DFT results

Crystal, System, Functional, Remark, Thermochemical threshold energy at 0 K [eV]
gas-phase dissociative ionization e⁻ + Mo(EtCp)2H → Mo(EtCp)H + EtCp⁺ + 2 e⁻, -, B2GP-PLYP-D3(BJ)//ωB97X-D3(BJ), not checked against measurements; a ground state's spin is unsure, 13.09
gas-phase dissociative electron attachment e⁻ + Si2Me6 → SiMe3⁻ + SiMe3, -, ωB97M-V//ωB97X-D3(BJ), not checked against measurements, 2.57
loss of Cl⁻ from HfCl2Br2 on gas-phase electron attachment to leave neutral HfClBr2, -, PBE0-D3(BJ)//ωB97X-D3(BJ), not checked against measurements, 1.66
gas-phase dissociative electron attachment e⁻ + AcOEt → OAc⁻ + C2H5, parent molecule: ethyl acetate, B2GP-PLYP-D3(BJ)//ωB97X-D3(BJ), not checked against measurements, 0.51
the gas-phase ion-pair formation e⁻ + AsF2Br → AsF2⁺ + Br⁻ + e⁻, -, B2GP-PLYP-D3(BJ)//ωB97X-D3(BJ), not checked against measurements, 8.63
the gas-phase dissociative electron attachment e⁻ + AlMe2Cl → AlMeCl⁻ + CH3, -, PBE0-D3(BJ)//ωB97X-D3(BJ), not checked against measurements, 1.98
the gas-phase dissociative electron attachment e⁻ + AsO(OH) → As(OH)⁻ + O, -, ωB97M-V//ωB97X-D3(BJ), not checked against measurements, 4.76
reaction CHF=CH(g) + e⁻ → C2H2⁺(g) + F(g) + 2e⁻, parent molecule: 2-fluorovinyl radical, ωB97M-V//ωB97X-D3(BJ), not checked against measurements, 13.13
gas-phase ion-pair formation e⁻ + Nb(OEt) → Nb⁺ + OEt⁻ + e⁻, -, CCSD(T)//ωB97X-D3(BJ), not checked against measurements; an atom's spin-orbit lowering may be too small, 9.43
gas-phase ion-pair formation e⁻ + BH(OMe) → BH⁻ + OCH3⁺ (rearranged) + e⁻, -, r2SCAN-D4//ωB97X-D3(BJ), not checked against measurements, 12.29
NH2⁻ + Ta(NH2)3 fragmentation channel in DEA to gaseous Ta(NH2)4, -, r2SCAN-D4//ωB97X-D3(BJ), not checked against measurements, 3.40
dipolar dissociation (DD) channel e⁻ + IrF(CO)2 → F⁻ + [Ir(CO)2]⁺ + e⁻ (gas phase), -, ωB97M-V//ωB97X-D3(BJ), not checked against measurements; a ground state's spin is unsure, 9.68
OH⁻ + SiH fragmentation channel in DEA to gaseous SiH(OH), -, PBE0-D3(BJ)//ωB97X-D3(BJ), not checked against measurements, 3.37
the gas-phase ion-pair formation e⁻ + Mo(CO)(PMe3) → Mo(PMe3)⁻ + CO⁺ + e⁻, -, PBE0-D3(BJ)//ωB97X-D3(BJ), not checked against measurements, 15.69
NC4H8⁻ + GeCl3 fragmentation channel in DEA to gaseous GeCl3(NC4H8), ligand: pyrrolidino, PBE0-D3(BJ)//ωB97X-D3(BJ), not checked against measurements, 2.46
the gas-phase dissociative electron attachment e⁻ + BMe2(O2CH) → BMe(O2CH) + CH3⁻, -, PBE0-D3(BJ)//ωB97X-D3(BJ), not checked against measurements, 3.38